Calculated properties

compound, system, theory, remark, "energy required to remove 2 H as free atoms, with the charge staying at +2 [eV]", "binding energy of 2 H relative to free atoms (positive = bound), with the Fermi level at the conduction band minimum of amorphous InGaZnO4 [eV]"
O vacancy with added 2 H near the interface of amorphous SiO2 on amorphous InGaZnO4 (model 2), "0.5 Å deep in a-InGaZnO4, measured from interface 1", r²SCAN, one site in one model; includes a wider rearrangement of the stack; a lower structure may be missing; not checked against measurements, 6.14, 6.14